DFT results

* CaCd₂As₂ (P3̄m1, trigonal), (112̄0) surface, 8.9 Å film: PBE+D3(BJ) ionization energy 4.26 eV
* InGaZnO4 (R3m), (11-20) surface, 8.3 Å film: vdW-DF ionization energy 6.23 eV
* CdNi2Br6 (C2/m), sheet, 2 layers: DFT (LDA) ionization energy 6.20 eV
* 2H-SiC (P63mc), (11-20) surface, 4.6 Å film, hydrogen-capped: DFT-PBEsol ionization energy 5.48 eV
* In₂CS (R3m, rhombohedral), (112̄0) surface, 3.8 Å film: DFT-PBE ionization energy 5.16 eV
* cotunnite-type calcium dihydride (Pnma, orthorhombic), (100) surface, 8.9 Å film: r2SCAN+D4 ionization energy 5.74 eV
* germanium monotelluride (GeTe), neutral Te on the Ge site in a sheet, 36-atom cell: DFT-HSE06 ionization energy 4.39 eV
* In₂GaAsSb₂ (Imm2, orthorhombic), (100) surface, 8.9 Å film: HSE06+D3(BJ) ionization energy 4.99 eV